Crystal & Case & Theory & Remark & Harmonic frequency [cm-1] \\
\hline
amorphous SiO₂ with 4.1 OH/nm² & band of the Si-O stretch of OH bonded to Ru and Si (mixed with the Si-O stretch of OH bonded to Si; one mode per cell) at the reacting site before the step O-H* + O-Ru(C5H5)* → (O)2Ru* + CpH (earlier: RuCp2 binds at O-H and loses Cp as CpH), lateral cell size 1.5 nm² & rev-vdW-DF2 & such values missed their lab check in r2SCAN+rVV10; one small patch, and a learned potential made the glass & 892 \\
bare Mo(110) & gain peak (mostly the antisymmetric stretch of H bonded to Mo and Si) in the infrared difference spectrum (after less before, reacting groups only, field normal to the surface, 20 cm-1 line width) of the step SiH4 → SiH3* + H*, 1.1 nm² cell & r²SCAN+rVV10 & such values missed their lab check in r2SCAN+rVV10; the product may have lower forms & 1042 \\